First-principles data

Within DFT (LDA), SnSi2CO8 (No. 115) is found to have a computed smallest direct gap of 3.514 eV.
Cd3HgS4 (No. 156) was studied in PBE0@PBE, where its computed smallest direct gap equals 2.179 eV.